Simulation summary

Sr2Rh4ZnSn3 (P-4m2), neutral Zn-on-Sn antisite (4-fold site), 30-atom cell, from the pure elements | LAK (remark: doubtful: it includes the strain energy of another functional's geometry) | E_form: 0.17 eV
Rb2CaCl2I2 (100) (I4/mmm), thickness t = 10.6 Å | optB88-vdW | ionization potential: 5.52 eV
UNi2Ge2 (I4/mmm), Nb(U) defect, substituted fraction x = 1/6 | DFT (PBEsol) | energy of substitution: 0.77 eV
Sc3MnAl3Si2 (10-10) (P-62m), thickness t = 22.8 Å | DFT-LDA (remark: not the ground state) | average DOS within approximately ±0.2 eV of the Fermi level: 0.721 states/eV per atom | electron spin polarization in an energy window around EF: -46.48 % | largest atomic spin magnetic moment: 1.753 μ_B
Cu2CdSnSe3Te (Cm), Ni(Cu) defect, Ni doping level: 12.5% | r2SCAN+rVV10 (remark: doubtful: the moment doesn't fit the electron count, so bands are partly filled on this k-mesh) | total spin magnetic moment of the cell: 1.166 μ_B | largest atomic spin magnetic moment: 0.938 μ_B
WRh2 (I41/amd) | r2SCAN+SOC | volume per atom: 14.3 Å³ per atom
VWMoMn (F-43m) | HSE06 hybrid DFT | computed ε(lowest unoccupied) − ε(highest occupied): 0.045 eV
ordered Ge3.5Si1.5C2 (Cm), neutral V(Ge) defect (site 5 of 7), 42 atoms per supercell | HSE06 hybrid DFT | average DOS within approximately ±0.4 eV of the Fermi level: 0.118 states/eV per atom
YTi2Ru3 (P4/mmm) | r2SCAN meta-GGA | lattice parameter along the a axis: 3.143 Å | c lattice constant: 9.754 Å | mass per unit volume: 8.406 g/cm³ | average nearest-neighbor distance ⟨dNN⟩: 2.698 Å | closest atom–atom distance: 2.638 Å
Sc8P3Te3S (R-3m), neutral P(i) defect, 30-atom supercell, elemental reference states | r2SCAN meta-GGA | E_form: -3.82 eV
rock salt ScS, Li(Sc) defect, Li doping level: 12.5% | DFT (PBEsol) | average DOS within approximately ±0.4 eV of the Fermi level: 0.431 states/eV per atom
pyrite-type MgTe2 (Pa-3), (110) surface, 12.4 Å film | DFT (PBEsol) | γ_surf: 0.52 J/m^2
Mn10B4GaGe (I422) | PET-OMat-S (machine-learned potential) | volume per atom: 10.4 Å³ per atom
Y3NiGa3Sn2 (P31m) | r2SCAN meta-GGA | lattice parameter along the a axis: 7.261 Å | c lattice constant: 4.250 Å
Fe7Pt (Im-3m), neutral Fe vacancy (next to 8 Fe), 32-atom cell, Pt-rich | r2SCAN+rVV10 (remark: doubtful: it includes the strain energy of another functional's geometry) | E_form: 1.88 eV
KF (Pm-3m) | GW (G₀W₀@HSE06) | computed largest spacing between adjacent energy levels near the Fermi level: 10.78 eV | computed ε(lowest unoccupied) − ε(highest occupied): 10.78 eV [experiment: KF (rock-salt, Fm-3m): band gap 11.0 eV (approximate)]
Li11MgNi4Ag2 (Cm) | HSE06 hybrid DFT | computed VBM–CBM gap: 0.00 eV
ScZnIn2, (001) film, about 7 Å thick ({0001} on the underlying hexagonal axes), with Hg for the outermost In | TM | workfunction: 3.95 eV
La5GaSe4 (I4/m) | HSE06 hybrid DFT | computed VBM–CBM gap: 0.00 eV
Ga3BN4 (P-43m) | HSE06 hybrid DFT | mass per unit volume: 5.871 g/cm³ | average nearest-neighbor distance ⟨dNN⟩: 1.748 Å | lattice parameter along the a axis: 4.274 Å | mean Ga–neighbor distance (4 nearest neighbors): 1.932 Å | mean B–neighbor distance (4 nearest neighbors): 1.638 Å
Cd2Zn3Se5 (I-4m2), Cu substituting for Zn (site 1 of 2), 1 in 9 | DFT (PBEsol) (remark: doubtful: it relaxed to a cell whose proportions differ from the given one's by over 8%) | energy of substitution: 1.59 eV
LaNi2Al5 (010) (Immm), thickness t = 17.5 Å | r2SCAN meta-GGA | computed VBM–CBM gap: 0.00 eV
Zr2Ta3Si4 (010) (P21/c), thickness t = 6.8 Å | HSE06 hybrid DFT | workfunction: 3.64 eV
Co3Pt4Ni2, (100)-cut slab, thickness ≈ 8 Å, indices referred to the ordered cell | PBEsol+DMFT | maximum long-time d-shell magnetic moment in the paramagnetic phase: 1.745 μ_B | max. instantaneous d moment: 1.971 μ_B | quasiparticle mass enhancement factor m*/mb: 3.560